PBEsol ΔSCF on r²SCAN+rVV10 geometries gives a C atom (in CH3AlCl; bonded to 3 H and Al) of reacted AlMe2Cl (split into CH3AlCl (on Si) and CH3 (on Si)) on bare 2×2 adatom–rest-atom reconstructed (111) face of Si (adsorbed at a surface density of 0.65 × 10¹⁴ per cm²) (remark: not checked against measurements; the real surface's full reconstruction is left out; other products may be lower) a C 1s photoelectron binding-energy shift ΔE_b, taking C bonded to 3 H and Al in gaseous AlCl(CH3)2 as zero of -1.40 eV.
a collision-limit estimate on r²SCAN-D4//PBE0-D3(BJ) gives the gas-phase reaction MnCp(CO)2(CNMe) → MnCp(CO)(CNMe) + CO (CNMe: methyl isocyanide) (remark: not checked against measurements) an upper limit of log10 k∞ (k∞ in s⁻¹) at 300 °C of -1.5 and an upper limit of log10 k∞ (k∞ in s⁻¹) at 400 °C of 1.6.
HSE06 on r²SCAN geometries predicts that a Zn atom (bonded to 4 O; 3.56 Å from the defect) at interstitial H (charge +1; as a hydroxyl; nearest metals Zn at 2.4 Å, Zn at 2.5 Å, Zn at 2.5 Å, Zn at 2.6 Å and In at 2.7 Å) in amorphous In-Zn-O with In:Zn = 1:5 (remark: such values missed their lab check; a learned potential made the glass) has a ⁶⁷Zn quadrupole coupling C_Q (eQV_zz/h) of 14.1 MHz.
PBEsol on HSE06 geometries predicts that Fe on Ga's site next to Si on Ga's site in β-Ga2O3 (C2/m) (charge +1, spin 5/2, on the Ga site with 4 O at a mean 1.84 Å and the Ga site with 6 O at a mean 2.00 Å, about Cs symmetry, nucleus: Si with 4 O at 1.65 Å, part of the defect, 3.29 Å from the atom with the most spin) has a Voronoi atomic spin population ρ of 0.005 electrons.
RPBE predicts that Si at the Σ11 (332)[11̄0] symmetric tilt grain boundary in fcc Al (solute coverage of 0.89 nm⁻²) (remark: the same calculation in r2SCAN missed its lab check) has a most negative segregation energy among the sites, from the most stable site in bulk Al (negative = attractive) of -0.24 eV.
r²SCAN+rVV10 gives the reaction Ge-O-H* + InMe3 → Ge-O-InMe2* + CH4 (next cycle's ligand exchange; following O-H* + GeCl4 → O-GeCl3* + HCl and then O-GeCl3* + H2O → O-GeCl2(OH)* + HCl and then O-GeCl2(OH)* + H2O → O-GeCl(OH)2* + HCl and then O-GeCl(OH)2* + H2O → O-Ge(OH)3* + HCl; the grafted Ge is bonded to one O of the surface) on α-cristobalite SiO₂(101) surface with 4.9 single silanol groups/nm² (computational cell spanning 1.63 nm^2) a ΔZPE (adsorbed reactants → transition state) of -0.10 eV, a vibrational zero-point contribution to the saddle-point energy relative to the reactants at infinite separation of -0.06 eV, a ZPE correction to the pre-reaction adsorption energy of 0.05 eV and a zero-point energy correction to the reaction energy (separated reactants to separated products) of 0.05 eV.
harmonic transition-state theory on RPBE//rev-vdW-DF2 predicts that the bond-breaking step HCOOH* → CHOH* + oxygen adatom on ruthenium (101̄5) with a preadsorbed C₂H₅ density of 5.9 nm⁻² (periodic surface cell of 1.35 square nanometres) (remark: the layer rearranges into a higher form than its reference, and a lower one may exist; the layer has a lower arrangement that the search missed; the search may have missed a lower arrangement of the layer; the reactant is unbound in this method, so this means little) has a log10 of the forward rate coefficient in s⁻¹ at 200 °C of -0.2, a log10 of the forward rate coefficient in s⁻¹ at 300 °C of 2.0 and a log10 of the forward rate coefficient in s⁻¹ at 400 °C of 3.6.
r²SCAN gives Cd on In's site next to N on P's site in zinc-blende InP (F-43m) (charge -1, C3v symmetry, local vibrational mode: the 2nd highest of 2) an ω_harm of 393 cm-1, a harmonic vibrational frequency (64-site supercell, single k-point) of 394 cm-1 and a ν̃_harm (¹⁴N → ¹⁵N at the defect's N) of 381 cm-1.
LAK on r²SCAN geometries predicts that an In atom (bonded to 6 O; 3.05 Å from the defect) at interstitial H (charge -1; as H on metal; nearest metals In at 2.0 Å, In at 2.1 Å, In at 2.8 Å, In at 3.0 Å and Zn at 3.0 Å) in amorphous In-Zn oxide (In:Zn = 2:1) (remark: such values missed their lab check, which had only other elements; a learned potential made the glass; usually not the lowest form at this charge; includes a lasting rearrangement of the glass) has a C_Q (e²qQ/h) of ¹¹⁵In of 99 MHz.
HSE06 gives interstitial H in amorphous In2O3 (180-atom sample no. 2, Fermi level at the conduction band minimum, against ½H2) (remark: a learned potential made the glass; the activation energy is too high, to judge by measurements) a combined formation (lowest) and long-range migration energy, E_f + E_b, in the +1 charge state of -0.52 eV.
optB88-vdW//rev-vdW-DF2 gives CH₃OH* → CH₃O* + H* on Si/Ti-terminated Ti₅Si₃(0001) (remark: the same calculation in rev-vdW-DF2 missed its lab check; the program warned about an electronic state; the saddle is mainly another motion than the bond's breaking) a reaction barrier measured from the adsorbed reactant of 0.18 eV and a transition-state level on the energy profile, with the gas-phase reactant as zero of -0.92 eV.
r²SCAN predicts that an In atom (bonded to 6 O at 2.12 to 2.24 Å) in a-InGaZnO (In:Ga:Zn = 1:4:1) (quenched, defect-free, sample ID 8) (remark: such values missed their lab check, which had only other elements; a learned potential made the glass) has a C_Q (e²qQ/h) of ¹¹⁵In of -58 MHz and an asymmetry parameter of the nuclear quadrupole interaction of 0.38.
PBEsol predicts that the band of the umbrella of CH3 bonded to Si (3 modes per cell) at the reacting site after the step SiMe3(NMe2) → SiMe3* + NMe2* on bare Cu(110) (1.1 nm² cell) (remark: such values missed their lab check in r2SCAN+rVV10; the product may have lower forms) has a harmonic freq. (intensity-weighted avg.) of 1182 cm-1.
r²SCAN+rVV10 gives the reaction Si-O + HCl → Si-Cl + H-O of one molecule with one Si-O bond in amorphous Si₄₄O₆₆ cell representing SiOₓ at x = 1.5 (one bond picked for low TS energy, r = 1.66 Å, attacked Si coordination: 3 O + 1 Si, leaving O coordination: 2 Si, angle at leaving atom: 121°) (remark: not checked against measurements; the glass is a bond-switching model) a pre-reaction complex (PRC) formation energy from the free gas molecule and the empty glass host of -0.10 eV.
r²SCAN predicts that the 12 O atoms (those within 4 Å of the defect) at an O vacancy (charge +2; the missing O was bonded to 1 In and 3 Zn; nearest metals Zn at 1.9 Å, Zn at 2.1 Å, In at 2.5 Å, Zn at 2.6 Å and Zn at 3.1 Å) in amorphous In-Ga-Zn oxide (In:Ga:Zn = 2:1:3) (remark: not checked against measurements; a learned potential made the glass; without the cell's charged background, about 0.2 eV higher per unit of positive charge) has a mean O 1s binding energy shift in the initial-state approximation, relative to the same atoms without the defect of 0.05 eV.
HSE06 (partly with r²SCAN force constants) + T-matrix gives an Y dopant on an Al site in zinc-blende aluminum monophosphide (F4̄3m) (electrically neutral) (remark: not checked against measurements; from a small supercell, whose images affect the defect strongly) a f_res,min from the phonon scattering phase shifts, sharp or broad resonance of 2.0 THz.
PBEsol gives the band of the N-H stretch of hydrogen-bonded NH2 bonded to Hf and Si (the lower in wavenumber of 2 such; one mode per cell) at the reacting site before the step N-HfCl2(NH2)* + NH3 → N-HfCl(NH2)2* + HCl (earlier: HfCl4 binds at N-H and loses Cl as HCl, then NH3 replaces the grafted group's Cl with NH2, releasing HCl) on β-Si₃N₄(0001) with 6.0 NH₂/nm² and 6.0 NH/nm² (slab model with a cell area of 1.5 nm²) a bond length averaged over the stretching bonds of 1.052 Å.
r²SCAN-D4//ωB97X-D3(BJ) predicts that an intermediate in the gas-phase ligand-exchange reaction Ti(CH₃)₃Br + Al(CH₃)₃ → Ti(CH₃)₄ + Al(CH₃)₂Br (2S+1 = 1, bonds present: old and new, off-path structure) (remark: not checked against measurements) has an enthalpy relative to the separated reactants at 298 K of -21.0 kJ mol⁻¹.
r²SCAN+rVV10 predicts that the system of one Si atom and a single unsupported 1H-WSe₂ sheet without defects (remark: r2SCAN+rVV10 missed the one such barrier measured; bonds of the sheet break open; new bonds form within the sheet) has a ΔE from the free atom to the saddle point for through-sheet diffusion of 0.28 eV.
r²SCAN on r²SCAN+rVV10 geometries gives a surface Ge atom (bonded to 3 Ge, and to C of the adsorbate; 0.5 Å below the adsorbate-free surface's top heavy atom) beside intact adsorbed MgCp2 on clean Ge(100)-p(2×2) with buckled dimers (adsorbed at a surface density of 0.78 × 10¹⁴ per cm²) (remark: partly dissociated, with a bond stretched by over 18%) a net Bader charge of the germanium atom in the ground state of 0.26 e and a Bader charge on Ge in the core-hole state, including the charge of the hole of -0.03 e.
r²SCAN on HSE06 geometries predicts that N on B's site in BN (F-43m) (charge +1, spin 1/2, about C3v symmetry, nucleus: B with 4 N at 1.51 to 1.57 Å, 1.51 Å from the atom with the most spin, mean of 3 alike) (remark: the sign means little, as η is near 1) has a ¹¹B quadrupolar coupling constant C_Q of -0.34 MHz.
r²SCAN gives a Zn atom (bonded to 4 O; 2.43 Å from the defect) at interstitial H (charge -1; as a hydroxyl; nearest metals Zn at 2.4 Å, Zn at 2.6 Å, Zn at 2.7 Å, Zn at 2.7 Å and Zn at 2.7 Å) in amorphous Ga-Zn-O with Ga:Zn = 1:5 (remark: not checked against measurements; a learned potential made the glass; metals trap two of the electrons, and in HSE06 such forms are almost never as stable as charge +1; includes a lasting rearrangement of the glass; without the cell's charged background, about 0.2 eV higher per unit of positive charge; with the core hole its sign may differ) an initial-state Zn 1s binding energy relative to the average for zinc in the defect-free film of -0.06 eV and a ΔE_B(Zn 1s, initial state) with respect to the same site in the defect-free cell of -0.49 eV.
rev-vdW-DF2 predicts that an acac adlayer on Al/Ru-terminated RuAl(110) (1.01 nm² cell, acac: acetylacetonate) has a Φ(θ = 3.9 nm⁻²) of 3.57 eV and a q_Bader per adsorbate (average, 3.9 nm⁻²) of -1.30 e.
HSE06 predicts that an N dangling bond backed by three Ga, with the N replaced by Se, near the SiO₂/polar GaN interfaces (1.1 Å deep in GaN, interface 2, N-face (0001̄) GaN/SiO₂) (remark: one site in one model; shallow levels aren't counted; its depth differs with its charge) has a thermodynamically stable charge state for E_F at the GaN valence band maximum of 2 e and a favored charge state under n-type-limit conditions, E_F = E_C of GaN of 0.00 e.
r²SCAN + transition-state theory gives oxygen vacancy in amorphous In–Si–Zn–O (In:Si:Zn = 3:1:2) (per-site values, averaged) (remark: a learned potential made the glass; not checked against measurements) a log10(rate/s⁻¹) at T = 100 °C, vacancy migration by the lowest-barrier single hop, charge +2 of 3.7, a log10(rate/s⁻¹) at T = 250 °C, vacancy migration by the lowest-barrier single hop, charge +2 of 6.4 and a log10(rate/s⁻¹) at T = 400 °C, vacancy migration by the lowest-barrier single hop, charge +2 of 7.9.
r²SCAN+rVV10 gives the ligand transfer F* + Ga(NMe2)3 → NMe2* + GaF(NMe2)2, which hands NMe2 to a top Zn atom (originally bonded to 4 F and 1 O) on fluorinated wurtzite ZnO(10-10), with 11.9 F per nm² (1.34 nm² cell) (remark: the surface is metastable, as it has a lower form) a N-Zn distance of the newly formed bond in the product of 1.97 Å.
HSE06 gives the H-N pair (Hᵢ–N_O) in bixbyite yttrium sesquioxide (charge state -1, total spin 1/2, approximate point group C1) (remark: this charge is never the stable one) a N↑ − N↓ summed over all H atoms of 0.00 electrons, a N↑ − N↓ summed over all N atoms of 0.01 electrons, a N↑ − N↓ summed over all O atoms of 0.38 electrons and a N↑ − N↓ summed over all Y atoms of 0.61 electrons.
r²SCAN+rVV10 gives SiHCl₃ on the fluorinated rutile TiO₂(110) surface carrying 5.2 terminal and 5.2 bridging F atoms per nm² (molecular adsorption, coverage 0.87 nm⁻²) (remark: not checked against measurements; depends on the slab's thickness; the surface is metastable, as it has a lower form; at best metastable, as a reacted form is lower in r2SCAN+rVV10) an adsorption energy (negative if bound) of -0.37 eV.
r²SCAN+rVV10 predicts that a single H adatom on bare MgO(100) (remark: not checked against measurements) has an adatom adsorption energy, E_ads = E(slab+atom) − E(slab) − E(atom) of -0.587 eV.
r²SCAN+rVV10 gives a surface O atom (bonded to H and 2 Al, and to Al of the adsorbate; donating 2 H bonds to O; level with the adsorbate-free surface's top heavy atom; one of 3 alike) beside intact adsorbed AlI3 on hydroxyl-terminated α-Al₂O₃(0001) at a bridging OH coverage of 15.3 nm⁻² (adsorbed at a surface density of 0.73 × 10¹⁴ per cm²) a r(O-H) of 0.98 Å, a minimum bond distance r_min(O–Al) of 1.90 Å, a longest O-Al bond distance of 2.03 Å, a r(O_surf–Al_ads) of 1.97 Å and a shortest H···acceptor distance for H-bonds donated to O of 2.08 Å.
RPBE//r²SCAN+rVV10 predicts that the reaction GeH2(g) + H* → GeH3* (insertion in a surface bond) at a surface Sn atom next to Ge on H-covered Ge(001)-2×1 (2.56 nm² simulation cell) (remark: not checked against measurements) has an E_ads of the unreacted molecule (negative = bound) of -0.44 eV and a reaction energy relative to the separated reactants of -1.96 eV.
r²SCAN on HSE06 geometries gives Sr on Hf's site next to a vacancy of O in monoclinic HfO2 (P21/c) (charge +1, spin 1/2, on the O site with 3 Hf at a mean 2.08 Å, about C1 symmetry, nucleus: Sr with 7 O at 2.29 to 3.08 Å, part of the defect, 2.34 Å from the atom with the most spin) (remark: this charge is never the stable one) a Voronoi atomic spin population ρ of 0.010 electrons.